Computed values

[DFT-r2SCAN] Cs6O (I4/mmm): least plasma energy over polarisations = 1.83 eV, ratio of the second-greatest to the greatest of the three principal plasma energies = 1, share of sunlight that a flat surface absorbs = 58 %, transmittance of daylight through a film 10 nm thick = 91 %, plasmonic quality −ε1/ε2 at 633 nm = 0.53, reflectance at 633 nm = 34 %
[DFT-r2SCAN] B6La (Pm-3m): least plasma energy over polarisations = 5.54 eV, ratio of the second-greatest to the greatest of the three principal plasma energies = 1, share of sunlight that a flat surface absorbs = 45 %, transmittance of daylight through a film 200 nm thick = 5 %, plasmonic quality −ε1/ε2 at 555 nm = 0.00, reflectance at 555 nm = 24 %
[DFT-r2SCAN] Ge4Mo3N9 (P-6m2): least plasma energy over polarisations = 0.00 eV, ratio of the second-greatest to the greatest of the three principal plasma energies = 1, share of sunlight that a flat surface absorbs = 71 %, transmittance of daylight through a film 200 nm thick = 7 %, plasmonic quality −ε1/ε2 at 555 nm = 0.00, reflectance at 555 nm = 29 %
[r2SCAN+rVV10] Ba2LaN8SrTi2Zr2 (P4mm): least plasma energy over polarisations = 2.09 eV, ratio of the second-greatest to the greatest of the three principal plasma energies = 1, share of sunlight that a flat surface absorbs = 75 %, transmittance of daylight through a film 10 nm thick = 76 %, plasmonic quality −ε1/ε2 at 1550 nm = 2.00, reflectance at 1550 nm = 55 %
[DFT-r2SCAN] Bi4Ga4In6O21Sc2 (Cm): least plasma energy over polarisations = 0.14 eV, ratio of the second-greatest to the greatest of the three principal plasma energies = 0.99, share of sunlight that a flat surface absorbs = 57 %, transmittance of daylight through a film 10 nm thick = 78 %, plasmonic quality −ε1/ε2 at 633 nm = 0.00, reflectance at 633 nm = 7 %
[DFT-r2SCAN] Au15Cu30Rb14 (P4/mmm), wavelength: 633, thickness: 10: least plasma energy over polarisations = 0.01 eV, ratio of the second-greatest to the greatest of the three principal plasma energies = 1, reflectance at 633 nm = 18 %, plasmonic quality −ε1/ε2 at 633 nm = 0.00, lightness L* = 55, redness a* = -6
[DFT-r2SCAN] B9Cd2N9 (P2/m), wavelength: 633, thickness: 10: least plasma energy over polarisations = 0.00 eV, ratio of the second-greatest to the greatest of the three principal plasma energies = 0.99, width of the clear window above the lowest plasmon = 2.55 eV, reflectance at 633 nm = 66 %, plasmonic quality −ε1/ε2 at 633 nm = 0.00, lightness L* = 83
[DFT-r2SCAN] InGa2SnO6 (Pnnm): least plasma energy over polarisations = 0.61 eV, ratio of the second-greatest to the greatest of the three principal plasma energies = 0.41, share of sunlight that a flat surface absorbs = 70 %, transmittance of daylight through a film 10 nm thick = 93 %, plasmonic quality −ε1/ε2 at 633 nm = 0.14, reflectance at 633 nm = 22 %